Simulation summary

| Formula | Space group | System | Theory | Remark | Result |
|---|---|---|---|---|---|
| HfSiO4 (amorphous) | - | reaction Hf-O + CH3OH → Hf-OCH3 + H-O of one molecule with one Hf-O bond, site: 2.19 Å Hf–O bond (typical), attacked Hf CN 7 (O), leaving O with 1 Si and 2 Hf neighbours at 87° and 136° to the bond, transition state | r2SCAN+rVV10 | a learned potential made the glass; other bonds change too; the attacked bond doesn't fully break | imaginary frequency ωi of the unstable mode in an otherwise rigid glass 1404 cm^-1; r(Hf_attacked–O_leaving) 2.39 angstrom; distance of the molecule's oxygen atom from the attacked hafnium atom 2.18 angstrom; distance between the attacking molecule's oxygen and the transferring hydrogen 1.31 angstrom; interatomic distance between the departing O and the migrating H 1.27 angstrom |
| HCl + Cd(OH)(SeH)(H2O)2 reaction yielding CdCl(OH)(H2O)2 + SeH2 in water | - | solutes in molecular (undissociated) form, 1 M in pure water, implicit solvation only | PBE0-D3(BJ)/SMD//B3LYP-D4 | checked against only a few measurements | ΔrG(25 °C) -23.4 kJ/mol |
| reaction HfCp2(NH)Cl* → HfCp2NCl* + H* on Hf/N-terminated HfN(100) | - | - | r2SCAN+rVV10//rev-vdW-DF2 | this method puts whole depositions too far uphill | reaction energy E_rxn, non-interacting separate adsorbates 0.13 eV |
| *HCHO → *HCO + *H on Ru(0001) predosed with chlorine to 5.9 atoms nm⁻² | - | in-plane cell area 1.02 nm² | harmonic transition-state theory on RPBE//rev-vdW-DF2 | any barrier to entering the layer is left out | log10(sr) at 300 °C, with sr the reactive sticking coefficient without blocking by the layer -5.4 |
| layered hexagonal Zn0.67Mg0.33O with its layers held flat and Se on 2.08% of the anion sites | - | relaxed lattice parameters and positions (zero stress), one Zn32Mg16O47Se SQS, no configurational averaging | PBEsol | the same calculation in HSE06 missed its lab check | calculated energy band gap (counting any defect levels) 1.27 eV |
| HfO2/Si(001) | - | O atom (bonded to 3 Hf at 1.96 to 2.20 Å; 4.5 Å from the defect's centre; 2.2 Å into the amorphous HfO2 from the interface) at an O vacancy (charge 0; 2.7 Å into the amorphous HfO2 from the interface) in a stack | r2SCAN ΔSCF on HSE06 geometries | atoms' shifts narrowly missed their lab check; one small model of the interface | EB(O 1s, with defect) − EB(O 1s, same atom without defect) 0.03 eV |
| Si(001)-2×1 with the top layer replaced by Ge, clean elsewhere | - | loss peak (mostly the antisymmetric Si-H stretch of SiH2 bonded to two Ge) in the infrared difference spectrum (after less before, reacting groups only, field normal to the surface, 20 cm-1 line width) of the step SiH2* → SiH* + H* (bridging neighbouring atoms of two dimers in one row (Ge and Ge)), in-plane cell area of 2.4 nm² | r2SCAN+rVV10 | the product may have lower forms | harmonic frequency 2179 cm^-1 |
| w-aluminum nitride | - | Ni substituting for Al (NiAl), charge +1, spin 1, about C3v symmetry, nucleus: Ni with 4 N at 1.89 to 1.93 Å, part of the defect and with the most spin | DD-PBE0 on HSE06 geometries | not checked against measurements; may be spin-contaminated | nuclear quadrupole coupling constant e²qQ/h of ⁶¹Ni 30.5 MHz |
| InP | P63mc | wurtzite structure, in tension along [10-10], other stresses relaxed | r2SCAN | - | transverse strain perpendicular to the loading direction and to [-12-10] at 1% tensile strain -0.2 %; transverse strain perpendicular to the loading direction and to [-12-10] at 2.5% tensile strain -0.5 %; transverse strain perpendicular to the loading direction and to [-12-10] at 5% tensile strain -0.9 %; transverse strain perpendicular to the loading direction and to [-12-10] at 7.5% tensile strain -1.5 %; transverse strain perpendicular to the loading direction and to [-12-10] at 10% tensile strain -2.0 %; transverse strain perpendicular to the loading direction and to [-12-10] at 12.5% tensile strain -2.5 % |
| a shorted capacitor of wurtzite Al0.67Sc0.33N (0001) on Pt(111) and under W-ended WN(0001) | - | 8 cation planes thick, ordered alloy with zigzag chains of the rarer cation, fcc Pt and NiAs-type WN strained to fit the film, abrupt single-domain model, polarized toward the top interface | r2SCAN+rVV10 | not checked against measurements | Pz(film center)/Pz(bulk) 98 % |
| bare (001) surface of monoclinic HfO2 | - | surface Hf atom (bonded to 6 O; 0.9 Å below the adsorbate-free surface's top heavy atom) beside intact adsorbed trisilylamine, coverage = 0.95/nm2 | HSE06 ΔSCF on r2SCAN+rVV10 geometries | its lab check passed, but had no case like this; the surface is metastable, as it has a lower form; at best metastable, as a reacted form is lower; a bond of the surface opens; less sure for a transition metal in a compound | Hf 4f7/2 binding energy shift relative to the substrate peak 0.11 eV |
| H-transfer step from adsorbed CHCHCCHCHCHCCH to the Rh(100) surface, CHCHCCHCHCHCCH* → CHCHCCHCHCHCC* + H* | - | - | harmonic transition-state theory on rev-vdW-DF2 | this method missed its lab check on barriers | log₁₀ of the forward rate constant kf (s⁻¹) at 200 °C 5.4; log₁₀ of the forward rate constant kf (s⁻¹) at 300 °C 6.8; log₁₀ of the forward rate constant kf (s⁻¹) at 400 °C 7.7; log10 of the backward rate constant in site⁻¹ s⁻¹ at 300 °C and unit coverages 7.3 |
| rock salt magnesia | - | vacancy-F pair (VMg–FO), charge +2, spin 3/2, about C2v symmetry, nucleus: O with 6 Mg at 2.08 to 2.14 Å, 5.12 Å from the atom with the most spin, mean of 2 alike | DD-PBE0 on HSE06 geometries | HSE06, which gave the structure, may spread the hole too far | isotropic ¹⁷O HFCC -0.81 MHz; anisotropic part b of the ¹⁷O hyperfine interaction (A∥ = a_iso + 2b) -1.54 MHz; CQ(¹⁷O) -0.73 MHz; atomic spin population (Voronoi partitioning) 0.024 electrons |
| decomposition of adsorbed cyclic CCCH2CHCHCHCHCH into adsorbed cyclic CCCH2CCHCHCHCH plus adsorbed H on θ-CuAl2(101) with Al/Cu termination | - | - | harmonic transition-state theory on rev-vdW-DF2 | this method missed its lab check on barriers | log₁₀ of the forward rate constant kf (s⁻¹) at 200 °C -3.1; log₁₀ of the forward rate constant kf (s⁻¹) at 300 °C -0.2; log₁₀ of the forward rate constant kf (s⁻¹) at 400 °C 1.8; log10 of the backward rate constant in site⁻¹ s⁻¹ at 300 °C and unit coverages 6.0 |
| α-Al2O3 | R-3c | La on Al's site next to interstitial Cu, charge +1 | r2SCAN | such values missed their lab check | initial-state O 1s core-level binding-energy shift relative to the perfect crystal, averaged over 3 atoms 1.6 Å from the defect center 0.20 eV; initial-state O 1s core-level binding-energy shift relative to the perfect crystal, averaged over 3 atoms 2.3 Å from the defect center 0.65 eV; initial-state O 1s core-level binding-energy shift relative to the perfect crystal, averaged over 3 atoms 3.5 Å from the defect center -0.07 eV; initial-state O 1s core-level binding-energy shift relative to the perfect crystal, averaged over 3 atoms 4.2 Å from the defect center 0.72 eV; initial-state O 1s core-level binding-energy shift relative to the perfect crystal, averaged over 3 atoms 5.0 Å from the defect center 0.66 eV |
| Ge(110), with one H on each top Ge atom, after adsorbing 1.5 O per nm² | - | 1.36 nm² cell | r2SCAN+rVV10 | - | N_broken (back bonds, per cell) 0 |
| bixbyite indium sesquioxide | Ia-3, No. 206 | N at an interstitial site (N_i), total spin moment of 1 μB in the +2 charge state and 2 μB in the +1 charge state | r2SCAN | one vibration describes it poorly; from an extrapolated curve; such values missed their lab check | Huang–Rhys factor in charge state +2, starting from the geometry of charge state +1 36; Huang–Rhys factor in charge state +1, starting from the geometry of charge state +2 58 |
| indium gallium zinc oxide | R3m, No. 160 | W substituting for In (WIn), modeled as ordered, q = +3 defects at 1E20/cm³, no phonon scattering by electrons or holes | PBEsol (partly with r2SCAN force constants) + T-matrix and Boltzmann transport | the same calculation in r2SCAN missed its lab check on dopants that give free carriers; the change in the bonds probably reaches beyond the atoms calculated; the real, disordered material conducts heat much less well | mean phonon-defect scattering rate τ⁻¹ at 2 THz from the mass perturbation VM alone 10 ns⁻¹ |
| reaction Mo(N(CH3)2)4* → Mo(CH3NCH2)(N(CH3)2)3* + H* on Mo(321) precovered with 10.8 H per nm² | - | in-plane cell area 1.67 nm² | harmonic transition-state theory on rev-vdW-DF2 | this method missed its lab check on clean surfaces' barriers; the barrier may be too low, as DFT didn't follow the whole path; may be too fast, as any rise to the separated fragments isn't counted | log₁₀ of the forward rate constant kf (s⁻¹) at 200 °C 9.5; log₁₀ of the forward rate constant kf (s⁻¹) at 300 °C 10.0; log₁₀ of the forward rate constant kf (s⁻¹) at 400 °C 10.4; log10(sr) at 300 °C, with sr the reactive sticking coefficient without blocking by the layer 0.0 |
| freestanding Hf0.5Zr0.5O2 membrane with (111) faces and 6 cation layers, derived from the polar oIII polymorph (Pca2_1) | - | polar axis c, Hf and Zr in alternate planes, with 1 × (OH⁻ added on the positive face and H⁺ added on the negative face), doped with 2 N for O and 1 O vacancy per 45 Å² cell, dopants in the outermost cation layer at the polarization's positive face | r2SCAN+rVV10 | not checked against measurements; includes a lasting rearrangement of the host; sensitive to the arrangement of H; the k-mesh can miss a band edge | ionisation energy of the positively polarised face 6.05 eV; ionization energy (IE) at the face with negative polarization charge 5.70 eV; electron affinity χ of the positively poled surface 2.23 eV; EA (negative polar face) 1.88 eV; calculated energy band gap (counting any surface states) 3.82 eV |
| thermal ALD of TiAl on Al-terminated γ-TiAl(110) from Ti(N(CH3)2)2Cl2, then Al(C2H5)3 | - | doses: 10 Pa for 2 s then 100 Pa for 10 s, with 5 s purges | a mean-field microkinetic model on r2SCAN+rVV10//rev-vdW-DF2 (worse than guessing on published processes) | this model missed its lab check; growth from the precursor alone may be false; the model has no sink for the precursor's carbon, so any that stays limits growth; saturation is unsure, as dense layers rebuild the surface; the slab's lower magnetic state isn't used; no growth of TiAl, with solid TiC favoured; that may be false, as this functional puts deposition too far uphill; not yet steady | net Al gain per ALD cycle at a substrate temperature of 200 °C 0.027 atoms/nm²; net Ti gain per ALD cycle at a substrate temperature of 200 °C 0.0088 atoms/nm² |
| polar orthorhombic (Pca21) HfO2 with Tm on 12.5% of the cation sites and compensating vacancies on 3.12% of the O sites | - | stress-free, one quasi-random Hf28Tm4O62 cell, uniform polarization reversal with oxygen crossing the cation planes, through Pbcm | r2SCAN+rVV10 | 4f levels left out | volume per cation at the transition state 33.24 Å3; calculated energy band gap (at the transition state) 3.81 eV |
| SiO2/Si0.5Ge0.5(001) interface with the Si0.5Ge0.5 strained to Si | - | Si dangling bond (backed by two Si and one Ge, a model of the Pb1 centre) with added F near the interface, d_int = 1.0 Å (in Si0.5Ge0.5, from interface #1) | r2SCAN | one site in one model; the site was built around H, so may be tight; a lower structure may be missing; not checked against measurements | E_bind of F (isolated-atom reference, positive = stable against loss of the atom), same charge 0 with and without the atom 5.50 eV; F BE w.r.t. isolated atom (Fermi level at Si0.5Ge0.5 VB maximum, positive = bound) 5.50 eV; binding energy relative to an isolated F atom with the Fermi level at midgap of Si0.5Ge0.5 (positive = bound) 5.50 eV; BE w.r.t. free F atom (positive = bound, EF at Si0.5Ge0.5 CB edge) 5.39 eV |
| amorphous mixed oxide of indium, gallium and zinc in the atomic proportions 2:3:1 | - | Ga atom (bonded to 5 O at 1.87 to 2.12 Å), defect-free, melt-quenched sample 4 | r2SCAN with semicore states | such values missed their lab check; a learned potential made the glass | nuclear quadrupole coupling constant C_Q of ⁷¹Ga 13.4 MHz |